NbPt12Al3 (space group P4/mmm); r2SCAN; principal EFG component Vzz at the Nb site 1.06 ×10²¹ V/m²; EFG asymmetry parameter η at the Nb site 0.00; magnitude of the Nb quadrupole coupling constant 8.21 MHz; max. NQR freq. (Nb) 1.37 MHz
Cu2InF8 (space group I422); r2SCAN; principal EFG component Vzz at the Cu site -20.2 ×10²¹ V/m²; EFG asymmetry parameter η at the Cu site 0.03; magnitude of the Cu quadrupole coupling constant 107 MHz; max. NQR freq. (Cu) 53.6 MHz; principal EFG component Vzz at the In site 2.62 ×10²¹ V/m²; EFG asymmetry parameter η at the In site 0.00
Sr3O2(SO4) (space group Cmc21); r2SCAN; principal EFG component Vzz at the S site 0.77 ×10²¹ V/m²; EFG asymmetry parameter η at the S site 0.04; magnitude of the S quadrupole coupling constant 1.29 MHz; max. NQR freq. (S) 0.644 MHz
Sc2SiSe (space group Cmcm); r2SCAN; principal EFG component Vzz at the Si site -2.52 ×10²¹ V/m²; EFG asymmetry parameter η at the Si site 0.18; principal EFG component Vzz at the Se site -0.71 ×10²¹ V/m²; EFG asymmetry parameter η at the Se site 0.47
EuNi12B6 (space group R-3m); r2SCAN; principal EFG component Vzz at the Eu site -2.80 ×10²¹ V/m²; EFG asymmetry parameter η at the Eu site 0.00; magnitude of the Eu quadrupole coupling constant 61.1 MHz; max. NQR freq. (Eu) 18.3 MHz; principal EFG component Vzz at the B site 0.60 ×10²¹ V/m²; EFG asymmetry parameter η at the B site 0.33
Pd4Ge (space group Cmmm); r2SCAN; principal EFG component Vzz at the Ge site 1.48 ×10²¹ V/m²; EFG asymmetry parameter η at the Ge site 0.23; magnitude of the Ge quadrupole coupling constant 7.01 MHz; max. NQR freq. (Ge) 1.16 MHz
CeMo2Si2C (space group P4/mmm); r2SCAN; principal EFG component Vzz at the Mo site 15.5 ×10²¹ V/m²; EFG asymmetry parameter η at the Mo site 0.70; magnitude of the Mo quadrupole coupling constant 8.26 MHz; max. NQR freq. (Mo) 2.30 MHz; principal EFG component Vzz at the Si site 1.45 ×10²¹ V/m²; EFG asymmetry parameter η at the Si site 0.00
LiTl2PaTe4 (space group P2/m); r²SCAN+rVV10; principal EFG component Vzz at the Li site 0.011 ×10²¹ V/m²; EFG asymmetry parameter η at the Li site 0.12; magnitude of the Li quadrupole coupling constant 0.010 MHz; max. NQR freq. (Li) 0.005 MHz
ZrCrZn11 (space group C2/m); r2SCAN; principal EFG component Vzz at the Zr site -4.94 ×10²¹ V/m²; EFG asymmetry parameter η at the Zr site 0.47; magnitude of the Zr quadrupole coupling constant 21.0 MHz; max. NQR freq. (Zr) 6.06 MHz; principal EFG component Vzz at the Cr site -1.11 ×10²¹ V/m²; EFG asymmetry parameter η at the Cr site 0.80
RbCrF6 (space group R-3); r²SCAN+U; principal EFG component Vzz at the Rb site 1.49 ×10²¹ V/m²; EFG asymmetry parameter η at the Rb site 0.00; magnitude of the Rb quadrupole coupling constant 4.81 MHz; max. NQR freq. (Rb) 2.41 MHz; principal EFG component Vzz at the Cr site -12.5 ×10²¹ V/m²; EFG asymmetry parameter η at the Cr site 0.00
Pr3Co4Sn13 (space group Pm-3n); r2SCAN; principal EFG component Vzz at the Co site 1.80 ×10²¹ V/m²; EFG asymmetry parameter η at the Co site 0.00; magnitude of the Co quadrupole coupling constant 18.3 MHz; max. NQR freq. (Co) 3.92 MHz
RbSb2 (space group C2/m); r²SCAN+rVV10; principal EFG component Vzz at the Rb site -3.46 ×10²¹ V/m²; EFG asymmetry parameter η at the Rb site 0.44; magnitude of the Rb quadrupole coupling constant 11.2 MHz; max. NQR freq. (Rb) 5.77 MHz
CaRuAsF (space group P4/nmm); r2SCAN; principal EFG component Vzz at the Ca site -0.03 ×10²¹ V/m²; principal EFG component Vzz at the Ru site 4.70 ×10²¹ V/m²; EFG asymmetry parameter η at the Ru site 0.00; magnitude of the Ru quadrupole coupling constant 52.2 MHz; max. NQR freq. (Ru) 15.7 MHz; principal EFG component Vzz at the As site -6.61 ×10²¹ V/m²
NiSc7Br12 (space group R-3); r²SCAN+rVV10; principal EFG component Vzz at the Ni site -0.72 ×10²¹ V/m²; EFG asymmetry parameter η at the Ni site 0.00; magnitude of the Ni quadrupole coupling constant 2.82 MHz; max. NQR freq. (Ni) 1.41 MHz
VFeNiPt (space group I-4m2); r2SCAN; principal EFG component Vzz at the V site -0.82 ×10²¹ V/m²; EFG asymmetry parameter η at the V site 0.00; magnitude of the V quadrupole coupling constant 1.03 MHz; max. NQR freq. (V) 0.221 MHz; principal EFG component Vzz at the Fe site -1.88 ×10²¹ V/m²; EFG asymmetry parameter η at the Fe site 0.00
SrCaAg (space group Pnma); r2SCAN; principal EFG component Vzz at the Sr site 2.25 ×10²¹ V/m²; EFG asymmetry parameter η at the Sr site 0.01; magnitude of the Sr quadrupole coupling constant 16.6 MHz; max. NQR freq. (Sr) 2.77 MHz; principal EFG component Vzz at the Ca site 0.76 ×10²¹ V/m²; EFG asymmetry parameter η at the Ca site 0.43
HfTa5 (space group Cmmm); r2SCAN; principal EFG component Vzz at the Hf site 6.06 ×10²¹ V/m²; EFG asymmetry parameter η at the Hf site 0.34; magnitude of the Hf quadrupole coupling constant 494 MHz; max. NQR freq. (Hf) 105 MHz
BaAl3 (space group Pmma); r2SCAN; principal EFG component Vzz at the Ba site 2.59 ×10²¹ V/m²; EFG asymmetry parameter η at the Ba site 0.41; magnitude of the Ba quadrupole coupling constant 14.8 MHz; max. NQR freq. (Ba) 7.60 MHz
Ba3PdIn3 (space group C2/m); r2SCAN; principal EFG component Vzz at the Pd site -7.89 ×10²¹ V/m²; EFG asymmetry parameter η at the Pd site 0.21; magnitude of the Pd quadrupole coupling constant 126 MHz; max. NQR freq. (Pd) 37.5 MHz
Sr2CuIn8 (space group P4/mmm); r2SCAN; principal EFG component Vzz at the Sr site 1.06 ×10²¹ V/m²; EFG asymmetry parameter η at the Sr site 0.00; magnitude of the Sr quadrupole coupling constant 7.83 MHz; max. NQR freq. (Sr) 1.30 MHz; principal EFG component Vzz at the Cu site -0.68 ×10²¹ V/m²; EFG asymmetry parameter η at the Cu site 0.00
K3BiSc2Se6 (space group C2/m); r²SCAN+rVV10; principal EFG component Vzz at the Bi site -7.66 ×10²¹ V/m²; EFG asymmetry parameter η at the Bi site 0.05; magnitude of the Bi quadrupole coupling constant 78.1 MHz; max. NQR freq. (Bi) 13.0 MHz; principal EFG component Vzz at the Sc site 0.34 ×10²¹ V/m²; EFG asymmetry parameter η at the Sc site 0.13
Sr4RhPd (space group C2/c); r2SCAN; principal EFG component Vzz at the Rh site -6.05 ×10²¹ V/m²; EFG asymmetry parameter η at the Rh site 0.74; principal EFG component Vzz at the Pd site 4.26 ×10²¹ V/m²; EFG asymmetry parameter η at the Pd site 0.24; magnitude of the Pd quadrupole coupling constant 67.9 MHz; max. NQR freq. (Pd) 20.2 MHz
CsPb(CO3)2 (space group C2/c); r2SCAN; principal EFG component Vzz at the Cs site 7.78 ×10²¹ V/m²; EFG asymmetry parameter η at the Cs site 0.26; magnitude of the Cs quadrupole coupling constant 0.645 MHz; max. NQR freq. (Cs) 0.137 MHz; principal EFG component Vzz at the Pb site -6.62 ×10²¹ V/m²; EFG asymmetry parameter η at the Pb site 0.32
Bi2(SO4)3 (space group C2/c); r2SCAN; principal EFG component Vzz at the Bi site -14.4 ×10²¹ V/m²; EFG asymmetry parameter η at the Bi site 0.66; magnitude of the Bi quadrupole coupling constant 147 MHz; max. NQR freq. (Bi) 23.7 MHz
Mg3Ni2Rh (space group P-3m1); r2SCAN; principal EFG component Vzz at the Rh site -0.48 ×10²¹ V/m²; EFG asymmetry parameter η at the Rh site 0.00
TaAu2Zn (space group P4/mmm); r2SCAN; principal EFG component Vzz at the Ta site 14.3 ×10²¹ V/m²; EFG asymmetry parameter η at the Ta site 0.00; magnitude of the Ta quadrupole coupling constant 1100 MHz; max. NQR freq. (Ta) 236 MHz; principal EFG component Vzz at the Zn site -0.27 ×10²¹ V/m²; EFG asymmetry parameter η at the Zn site 0.00
C17H14ClNO2 (space group P-1); r²SCAN+rVV10; principal EFG component Vzz at the N site -10.8 ×10²¹ V/m²; EFG asymmetry parameter η at the N site 0.85; magnitude of the N quadrupole coupling constant 5.33 MHz; max. NQR freq. (N) 5.13 MHz; principal EFG component Vzz at the Cl site 34.8 ×10²¹ V/m²; EFG asymmetry parameter η at the Cl site 0.11
ScAl2F9 (space group P-3m1); r2SCAN; principal EFG component Vzz at the Sc site -1.42 ×10²¹ V/m²; EFG asymmetry parameter η at the Sc site 0.00; magnitude of the Sc quadrupole coupling constant 7.57 MHz; max. NQR freq. (Sc) 1.62 MHz; principal EFG component Vzz at the Al site 0.137 ×10²¹ V/m²; EFG asymmetry parameter η at the Al site 0.00
Mo2Ga5 (space group P4/mbm); r2SCAN; principal EFG component Vzz at the Mo site -6.31 ×10²¹ V/m²; EFG asymmetry parameter η at the Mo site 0.37; magnitude of the Mo quadrupole coupling constant 3.36 MHz; max. NQR freq. (Mo) 0.981 MHz
K2LiInP2 (space group Ibam); r²SCAN+rVV10; principal EFG component Vzz at the K site -0.65 ×10²¹ V/m²; EFG asymmetry parameter η at the K site 0.87; magnitude of the K quadrupole coupling constant 0.942 MHz; max. NQR freq. (K) 0.528 MHz; principal EFG component Vzz at the Li site -0.08 ×10²¹ V/m²; EFG asymmetry parameter η at the Li site 0.83
La(SeO3)2 (space group P21/c); r2SCAN; principal EFG component Vzz at the La site 9.99 ×10²¹ V/m²; EFG asymmetry parameter η at the La site 0.85; magnitude of the La quadrupole coupling constant 49.8 MHz; max. NQR freq. (La) 9.84 MHz
Hf2Ta2Al3 (space group P6/mmm); r2SCAN; principal EFG component Vzz at the Hf site 11.4 ×10²¹ V/m²; EFG asymmetry parameter η at the Hf site 0.00; magnitude of the Hf quadrupole coupling constant 926 MHz; max. NQR freq. (Hf) 198 MHz; principal EFG component Vzz at the Ta site 0.83 ×10²¹ V/m²; EFG asymmetry parameter η at the Ta site 0.00